## Au4Sn2Bi3(010) (space group C2/m, no. 12), 4.2 Å thick
r²SCAN results
electron work function: 4.5 eV